DFT results

crystal & system & method & remark & result \\
\hline
(2×2)-O_hcp/Ru(0001) at θ_O = 0.25 & Cl atom (in ClHSi; bonded to Si, and to Ru of the surface) of reacted SiH3Cl (split into ClHSi (on O and Ru) and 2 × H (on Ru)), θ = 0.99 nm⁻² & PBEsol ΔSCF on r2SCAN+rVV10 geometries & not checked against measurements; other products may be lower & Cl 2p3/2 binding energy plus the adsorbate-free surface's work function minus the 2p3/2 binding energy of Cl bonded to Si in gaseous SiH3Cl -1.99 eV \\
amorphous InGaZnO4 with 6.9 OH groups/nm² & Cl atom (bonded to Si; Cl-Si 2.14 Å; one of 2 alike) of intact adsorbed SiHCl3, θ = 0.86 nm⁻² & r2SCAN ΔSCF on r2SCAN+rVV10 geometries & not checked against measurements; one small patch, and a learned potential made the glass; the surface is metastable, as it has a lower form; at best metastable, as a reacted form is lower; a bond of the surface opens & Cl 2p3/2 XPS chemical shift referenced to the Cl atom bonded to Si in the free SiHCl3 molecule -2.63 eV; initial-state contribution to the Cl 2p3/2 core-level shift relative to Cl bonded to Si in gas-phase SiHCl3 -0.99 eV; Cl 2p3/2 final-state shift (screening part only) vs. Si-bonded Cl in SiHCl3(g) -1.64 eV \\
amorphous SiO2 with 4.1 OH groups/nm² & Cl atom (in a molecule with no bond to the surface; bonded to Hf) of intact adsorbed HfCp2Cl2, θ = 0.69 nm⁻² & PBEsol ΔSCF on r2SCAN+rVV10 geometries & not checked against measurements; one small patch, and a learned potential made the glass; the surface is metastable, as it has a lower form & core-level Cl 2p3/2 binding-energy shift (relative to Cl bonded to Hf in gaseous HfCp2Cl2) -0.18 eV \\
bare AlN(10-10) surface & Cl atom (bonded to Al of the surface) of reacted SiCl4 (split into Cl3Si (on Al and N) and Cl (on Al)), θ = 1.08 nm⁻² & PBEsol ΔSCF on r2SCAN+rVV10 geometries & not checked against measurements; other products may be lower & Cl 2p3/2 XPS chemical shift referenced to the Cl atom bonded to Si in the free SiCl4 molecule -3.08 eV \\
Ir(111)-(2×2) with 0.25 ML of O in fcc sites & Cl atom (in Cl2P; bonded to P) of reacted PCl3 (split into Cl2P (on Ir and O) and Cl (on Ir)), θ = 0.98 nm⁻² & PBEsol ΔSCF on r2SCAN+rVV10 geometries & not checked against measurements; other products may be lower & Cl 2p3/2 binding energy plus the adsorbate-free surface's work function minus the 2p3/2 binding energy of Cl bonded to P in gaseous PCl3 -1.60 eV \\
Si(100)-(2×1) with the dangling bond of every dimer atom saturated by one Cl & Cl atom (bonded to Si of the surface) of reacted ClF3 (split into Cl (on Si) and 3 × F (on Si)), θ = 0.85 nm⁻² & r2SCAN ΔSCF on r2SCAN+rVV10 geometries & not checked against measurements; other products may be lower & Cl 2p3/2 binding energy shift relative to Cl bonded to 3 F in gas-phase ClF3 -8.56 eV; initial-state component of the Cl 2p3/2 binding energy shift with respect to Cl coordinated by 3 F atoms in gaseous ClF3 -5.52 eV; final-state relaxation contribution to the Cl 2p3/2 chemical shift from chlorine bonded to 3 fluorine atoms in the free ClF3 molecule -3.04 eV \\
β-Si3N4(0001) with 6.0 NH2 and 6.0 NH per nm² & Cl atom (bonded to Zr) of intact adsorbed ZrCl4, coverage 0.67 per nm² & PBEsol ΔSCF on r2SCAN+rVV10 geometries & not checked against measurements; less sure, as electrons probably drifted into a level that the hole pulls down & Cl 2p3/2 XPS chemical shift referenced to the Cl atom bonded to Zr in the free ZrCl4 molecule -3.11 eV \\
bare Mo(110) surface & Cl atom (bonded to 3 Mo of the surface) of adsorbed atomic Cl, θ = 0.89 nm⁻² & r2SCAN ΔSCF on r2SCAN+rVV10 geometries & not checked against measurements & Cl 2p3/2 binding energy plus the adsorbate-free surface's work function minus the 2p3/2 binding energy of Cl bonded to H in gaseous HCl -3.40 eV; initial-state contribution to the chlorine 2p3/2 chemical shift from chlorine bonded to hydrogen in HCl vapour, corrected by adding the adsorbate-free substrate's work function 0.96 eV; final-state contribution to the Cl 2p3/2 core-level shift relative to Cl bonded to H in gas-phase HCl, with the work function of the adsorbate-free surface added -4.36 eV \\
clean CoSi2(111) surface with Si–Co–Si trilayer termination & Cl atom (bonded to Al, and to Si of the surface; one of 2 alike) of intact adsorbed AlCl3, θ = 0.91 nm⁻² & RPBE ΔSCF on r2SCAN+rVV10 geometries & not checked against measurements & Cl 2p3/2 binding energy plus the adsorbate-free surface's work function minus the 2p3/2 binding energy of Cl bonded to Al in gaseous AlCl3 -2.25 eV \\
bare Cu(111) surface & Cl atom (bonded to 3 Cu of the surface) of reacted SiMeCl3 (split into CH3Cl2Si (on Cu) and Cl (on Cu)), θ = 1.14 nm⁻² & PBEsol ΔSCF on r2SCAN+rVV10 geometries & not checked against measurements; other products may be lower & core-level Cl 2p3/2 binding-energy shift (relative to Cl bonded to Si in gaseous SiMeCl3, after adding the adsorbate-free surface's work function) -2.98 eV \\
bare NiSi (010) substrate (Pnma axes, b < a, c) & Cl atom (bonded to Ta, and to Ni of the surface; Cl-Ta 2.39 Å, Cl-surface Ni 2.26 Å) of intact adsorbed TaCl5, θ = 0.89 nm⁻² & RPBE ΔSCF on r2SCAN+rVV10 geometries & not checked against measurements; the thin slab distorts; the surface is metastable, as it has a lower form; at best metastable, as a reacted form is lower & Cl 2p3/2 BE shift (adsorbate-free surface's work function added, ref. Ta-bound Cl in TaCl5 gas, 2.27 Å from its non-H neighbor) -2.46 eV \\
bare NiAl(110) surface & Cl atom (bonded to Al and 2 Ni of the surface) of reacted PCl3 (split into P (on Al and Ni) and 3 × Cl (on Al and Ni)), θ = 1.08 nm⁻² & RPBE ΔSCF on r2SCAN+rVV10 geometries & not checked against measurements; other products may be lower & Cl 2p3/2 binding energy plus the adsorbate-free surface's work function minus the 2p3/2 binding energy of Cl bonded to P in gaseous PCl3 -2.71 eV \\
bare RuAl(110) surface & Cl atom (bonded to Al and 2 Ru of the surface) of reacted MoCl5 (split into Cl4Mo (on Al and Ru) and Cl (on Al and Ru)), θ = 1.00 nm⁻² & r2SCAN ΔSCF on r2SCAN+rVV10 geometries & not checked against measurements; other products may be lower & Cl 2p3/2 binding energy plus the adsorbate-free surface's work function minus the 2p3/2 binding energy of Cl bonded to H in gaseous HCl -3.68 eV; initial-state contribution to the chlorine 2p3/2 chemical shift from chlorine bonded to hydrogen in HCl vapour, corrected by adding the adsorbate-free substrate's work function 0.68 eV; final-state contribution to the Cl 2p3/2 core-level shift relative to Cl bonded to H in gas-phase HCl, with the work function of the adsorbate-free surface added -4.36 eV \\
bare (0001) surface of α-Al2O3 & Cl atom (bonded to B, and to Al of the surface; one of 2 alike) of intact adsorbed BCl3, θ = 0.73 nm⁻² & HSE06 ΔSCF on r2SCAN+rVV10 geometries & not checked against measurements; at best metastable, as a reacted form is lower; a bond of the surface opens & Cl 2p3/2 XPS chemical shift referenced to the Cl atom bonded to B in the free BCl3 molecule -1.30 eV \\
TiN(111), with a full layer of O in the places of the next N, and H on one O in three & Cl atom (bonded to B; accepting an H bond from O; one of 3 alike) of intact adsorbed BCl3, coverage 1.08 per nm² & r2SCAN ΔSCF on r2SCAN+rVV10 geometries & not checked against measurements; an idealized termination & Cl 2p3/2 binding energy plus the adsorbate-free surface's work function minus the 2p3/2 binding energy of Cl bonded to B in gaseous BCl3 -4.07 eV; initial-state contribution to the chlorine 2p3/2 chemical shift from chlorine bonded to boron in BCl3 vapour, corrected by adding the adsorbate-free substrate's work function -2.17 eV; final-state contribution to the Cl 2p3/2 core-level shift relative to Cl bonded to B in gas-phase BCl3, with the work function of the adsorbate-free surface added -1.90 eV \\
bare Pt(111) surface & Cl atom (in ClMoO2; bonded to Mo) of the adsorbed product of the step MoO2Cl2 → MoO2Cl* + Cl*, θ = 0.94 nm⁻² & PBEsol ΔSCF on r2SCAN+rVV10 geometries & not checked against measurements; the program warned about the relaxation's electronic state; the product may have lower forms & Cl 2p3/2 binding energy plus the adsorbate-free surface's work function minus the 2p3/2 binding energy of Cl bonded to Mo in gaseous MoO2Cl2 -2.48 eV \\
bare W(110) surface & Cl atom (in Cl2HSi; bonded to Si, and to W of the surface) of reacted SiHCl3 (split into Cl2HSi (on W) and Cl (on W)), θ = 0.88 nm⁻² & PBEsol ΔSCF on r2SCAN+rVV10 geometries & not checked against measurements; other products may be lower & Cl 2p3/2 binding energy plus the adsorbate-free surface's work function minus the 2p3/2 binding energy of Cl bonded to Si in gaseous SiHCl3 -2.90 eV \\
bare Al(111) surface & Cl atom (bonded to Al of the surface) of the adsorbed product of the step HfCl4 → HfCl3* + Cl*, θ = 0.91 nm⁻² & PBEsol ΔSCF on r2SCAN+rVV10 geometries & not checked against measurements; the product may have lower forms & Cl 2p3/2 binding energy plus the adsorbate-free surface's work function minus the 2p3/2 binding energy of Cl bonded to Hf in gaseous HfCl4 -3.95 eV \\